{"formula": "amorphous Ta2O5 with 4.7 OH per nm²", "case": "reaction O-H* + MoCl5 → O-MoCl4* + HCl, 1.27 nm² cell, gas at 10 Pa", "xc": "transition-state theory on r2SCAN+rVV10", "remark": "this method missed its lab check on sticking probabilities; a higher saddle may lie on the way; one patch of a glass that a learned potential made; other bonds change too; the slab has a lower form; with estimated vibrations", "log10 of the reverse rate constant in s⁻¹ (250 °C)": 12.5, "log10 of the reaction probability per collision (250 °C)": 0.0}
{"formula": "Ru (0001), bare", "case": "reaction [C6H13S]* + Ru(tmm)(CO)3 → [C6H13S]Ru(tmm)(CO)2* + CO (Ru(tmm)(CO)3 = tricarbonyl(trimethylenemethane)ruthenium) at a full inhibitor layer of hexanethiol (bound by HexSH → C6H13S* + ½ H2; 5.7 per nm²), cell footprint 1.57 nm², gas pressure set to 10 Pa", "xc": "transition-state theory on rev-vdW-DF2//r2SCAN+rVV10", "remark": "not checked against measurements; a higher saddle may lie on the way; a spectator ligand has slipped on or left its metal; from a constrained structure, not a true saddle; with estimated vibrations", "log10 of the reverse rate constant in s⁻¹ (250 °C)": -1.4}
{"formula": "bare W(110)", "case": "reaction WCl5 → WCl4* + Cl* at a full inhibitor layer of (dimethylamino)trimethylsilane (bound by SiMe3(NMe2) → SiC5H14N* + ½ H2; 2.0 per nm²), 1.48 nm² cell, gas at 10 Pa", "xc": "transition-state theory on r2SCAN+rVV10", "remark": "not checked against measurements; from a constrained structure, not a true saddle; other bonds change too; the inhibitors move aside, over an unknown barrier; with estimated vibrations", "log10 of the reverse rate constant in s⁻¹ (400 °C)": 8.4}
{"formula": "a-Al2O3 (7.2 OH/nm²)", "case": "reaction O-H* + SiHCl3 → O-SiHCl2* + HCl, cell footprint 1.11 nm², gas pressure set to 10 Pa", "xc": "transition-state theory on HSE06-D3(BJ)//r2SCAN+rVV10", "remark": "r2SCAN+rVV10 missed its lab check on sticking probabilities; one patch of a glass that a learned potential made; other bonds change too; the slab has a lower form", "log10 of the reverse rate constant in s⁻¹ (250 °C)": 6.2, "log10 of the reaction probability per collision (250 °C)": 0.0}
{"formula": "a-SiO2 (4.1 OH/nm²)", "case": "reaction O-H* + Ru(acac)3 → O-Ru(acac)2* + Hacac (Ru(acac)3 = tris(acetylacetonato)ruthenium) at a full inhibitor layer of acetic acid (bound by AcOH + OH* → C2H3O2* + H2O; 3.4 per nm²), less one molecule per cell,, cell footprint 1.45 nm², gas pressure set to 10 Pa", "xc": "transition-state theory on rev-vdW-DF2//r2SCAN+rVV10", "remark": "not checked against measurements; from a constrained structure, not a true saddle; one patch of a glass that a learned potential made; the slab has a lower form; the top may be a constrained point on the way into the layer; with estimated vibrations", "log10 of the reverse rate constant in s⁻¹ (250 °C)": 4.3, "log10 of the reaction probability per collision (250 °C)": -17.5}
{"formula": "clean TiN(100)", "case": "reaction Mo(NtBu)2(NMe2)2 → Mo(NtBu)2(NMe2)* + NMe2* (Mo(NtBu)2(NMe2)2 = bis(tert-butylimido)bis(dimethylamido)molybdenum) at a full inhibitor layer of ethanol (bound by EtOH → C2H5O* + ½ H2; 6.7 per nm²), less one molecule per cell,, cell footprint 1.78 nm², gas pressure set to 10 Pa", "xc": "transition-state theory on optB88-vdW//r2SCAN+rVV10", "remark": "not checked against measurements; a product has no bond to the surface, and might desorb; with estimated vibrations", "log10 of the reverse rate constant in s⁻¹ (250 °C)": 4.5}
{"formula": "Cu2O(100) with 5.6 bridging OH per nm² (a model of copper's native oxide)", "case": "reaction Ru(cymene)(chd) → Ru(cymene)* + chd (with one of the surface's OH pulled off it and onto the Ru in the product's settled form; Ru(cymene)(chd) = (1,3-cyclohexadiene)(p-cymene)ruthenium), 1.43 nm² cell, gas at 10 Pa", "xc": "transition-state theory on optB88-vdW//r2SCAN+rVV10", "remark": "r2SCAN+rVV10 missed its lab check on sticking probabilities; a higher saddle may lie on the way; a lower path may exist; the saddle may be that of another motion; with estimated vibrations", "log10 of the reverse rate constant in s⁻¹ (250 °C)": 2.4, "log10 of the reaction probability per collision (250 °C)": -17.4}
{"formula": "a-HfO2 (6.7 OH/nm²)", "case": "reaction O-H* + HfI4 → O-HfI3* + HI at a full inhibitor layer of bis(dimethylamino)dimethylsilane (bound by SiMe2(NMe2)2 + H* → SiC4H12N* + C2H7N; 1.7 per nm²), cell footprint 1.19 nm², gas pressure set to 10 Pa", "xc": "transition-state theory on rev-vdW-DF2//r2SCAN+rVV10", "remark": "not checked against measurements; an unconfirmed saddle; one patch of a glass that a learned potential made; other bonds change too; with estimated vibrations", "log10 of the reverse rate constant in s⁻¹ (250 °C)": -4.4, "log10 of the reaction probability per collision (250 °C)": -0.7}